Simulation summary

When P at the Σ9 (221)[1-10] symmetric tilt grain boundary in fcc Ir (one solute atom per 0.89 nm²) is calculated with PBEsol (remark: only its sign in r2SCAN was checked against measurements), the Rice-Wang change in work of separation per solute atom, solute at its most stable site on either fracture surface (negative if embrittling) is -1.39 eV.
We ran RPBE on cobalt at the Σ17 (410)[001] symmetric tilt boundary in face-centered cubic copper (area per solute atom of 0.79 nm²) (remark: only its sign in r2SCAN was checked against measurements) and found that its effect of solute on work of separation, per solute atom, Rice-Wang (positive = cohesion-enhancing, negative = embrittling), without solute rearrangement to other surface sites is 0.20 eV.
When interfacial P in the Mo(110)/Ta-TaN(0001) coincidence interface (Ta-terminated TaN, WC structure type) (solute coverage 1 atom per 1.05 nm², 15:14 coincidence cell, 0.4° rotation, TaN strained 1.4% and -0.7%) is calculated with RPBE (remark: the same calculation in r2SCAN missed its lab check; an idealized interface, with no sites tried inside the TaN), the ΔW_sep per solute atom (Rice-Wang), solute on the TaN fracture surface, negative for embrittlement is -2.05 eV.
When O segregated to the coincidence interface between Cu(111) and Ru(0001) (1 solute per 0.72 nm², 13:12 surface unit cell match, twist angle 16.1°, Ru strain -2.7% and -2.7%) is calculated with r2SCAN (remark: this method missed its lab check; an idealized interface, with no sites tried inside the Ru; the conductor would break within itself first), the solute-induced change in the work of separation per solute atom in the Rice-Wang model, solute on the Cu side after fracture (negative = embrittling) is -1.06 eV and the solute-induced change in work of separation, with the solute on the Cu side after fracture is -0.24 J/m2.
When interstitial B at the Σ11 (113)[1-10] symmetric tilt grain boundary in L12 Al3Sc (area per solute atom of 1.11 nm²) is calculated with RPBE (remark: not checked against measurements), the Rice-Wang change in work of separation per solute atom, solute at its most stable site on either fracture surface (negative if embrittling) is 0.13 eV.
We ran r²SCAN+rVV10 on W at the coincidence interface of Ru(0001) with two sheets of graphene (one solute in every 0.82 nm², 13:16 surface cells coincident, 13.9° twist, graphene lattice strained by -1% and -1%) (remark: the same calculation in r2SCAN missed its lab check; an idealized interface, with no sites tried inside the graphene) and found that its solute-induced change in the work of separation per solute atom in the Rice-Wang model, solute on the Ru side after fracture (negative = embrittling) is 0.05 eV and its solute-induced change in work of separation, with the solute on the Ru side after fracture is 0.01 J/m2.
When H at the coincidence interface of Mo(110) with N-terminated wurtzite AlN(000-1) (one solute atom per 0.84 nm², matched at 6:5 surface cells, rotated by 19.5°, AlN strained by 1.4% and -0.6%) is calculated with PBEsol (remark: the same calculation in r2SCAN missed its lab check; an idealized interface, with no sites tried inside the AlN), the solute-induced change in the work of separation per solute atom in the Rice-Wang model, solute on the Mo side after fracture (negative = embrittling) is -0.80 eV.
We ran PBEsol on interstitial fluorine at the Σ = 5 (310)[001] symmetrical tilt grain boundary in fluorite-type CoSi2 (area per solute atom of 0.89 nm²) (remark: not checked against measurements; the fracture surfaces are metastable) and found that its effect of solute on work of separation, per solute atom, Rice-Wang (positive = cohesion-enhancing, negative = embrittling), without solute rearrangement to other surface sites is -2.34 eV.